palladium phosphide (Pd₆P) in P4/mmm by r2SCAN → density ρ 10.61 g cm⁻³, ΔE vs. competing phases 19 meV atom⁻¹, cohesive energy (E_coh) 4.31 eV atom⁻¹, total density of states (TDOS) at EF 0.54 per eV per atom
MgCdSe₂/InAs heterostructure with a cation-first interface and +0.8% strain in InAs by PBEsol → barrier layer strain (absolute value) 2.10 %